Simulation summary

Crystal; Symmetry; Method; Remark; Energy of mixing from AgSnBr3 and AgPbBr3 in the P1 structure [meV/atom]
Ag2SnPbBr6; Cm; hybrid DFT (HSE06); doubtful: it includes the strain energy of another functional's geometry; 1.800